First-principles data

trinickel aluminide (Pm-3m, no. 221), one N atom captured by the Ni monovacancy, nitrogen with 5 Ni in its first coordination shell
functional: r²SCAN
remark: run without spin, though r2SCAN would give the crystal moments
N vibrational energy ħω (lowest of three modes, frozen host lattice): 57 meV
N vibrational energy ħω (middle of three modes, frozen host lattice): 85 meV
ħω_max of the three N modes (fixed host): 85 meV

Ti2AlC (P63/mmc), N trapped at a vacancy of Ti, N next to 2 Al and 2 Ti, one Al atom moved from its own site to a site of Ti
functional: r²SCAN
N vibrational energy ħω (lowest of three modes, frozen host lattice): 42 meV
N vibrational energy ħω (middle of three modes, frozen host lattice): 51 meV
ħω_max of the three N modes (fixed host): 66 meV